Simulation summary

| crystal | system | functional | remark | result |
|---|---|---|---|---|
| bare tetragonal SrTiO3(001), TiO2-ended | ordered monolayer of the amine C6H7N (R-NH2 → RNH2*, R = phenyl), 4.95 molecules per nm², 3 per cell | r²SCAN+rVV10 on rev-vdW-DF2 geometries | not checked against measurements; not every molecule is bonded to the surface | reaction energy per molecule (from the uncoated surface and the gas, negative if favourable) -1.27 eV |
| trivalent Si center back-bonded to two Si atoms and one O atom near the Si(001)/HfSiO4 interface | 0.7 Å into the Si from interface 1, the upper (001) face of Si against HfSiO4, total charge 0, reaction: Si-H + HCl → Si-Cl + H2 | RPBE + transition-state theory with a kT/h prefactor | one path at one site in one model; not checked against measurements | log10 of the zero-point-corrected forward rate per second (at 125 °C) 6.1; log10 of the zero-point-corrected forward rate per second (at 400 °C) 9.1 |
| aqueous-phase deprotonation step [Ti(C2H4NO2)2(OH)2] → [TiO(C2H4NO2)2(OH)]⁻ + H⁺ | ligand, in any protonation state: glycinate | PBE0-D3(BJ)/SMD//B3LYP-D4 with 12 explicit outer waters | the same calculation in ωB97M-V/SMD missed its lab check; the method's mean absolute error on like measurements is 2.2 log units | pKa at 25 °C 3.8 |
| bare Ir(111) | band of the symmetric C-H stretch of CH3 bonded to N (5 modes per cell) at the reacting site after the step Ti(NMe2)4 → Ti(NMe2)3* + NMe2*, 1.0 nm² cell | r²SCAN+rVV10 | such values missed their lab check in r2SCAN+rVV10; the product may have lower forms | harmonic wavenumber (intensity-weighted mean) 2924 cm-1; anharmonic wavenumber (Morse estimate) 2790 cm-1; harmonic wavenumber with D in place of H 2099 cm-1 |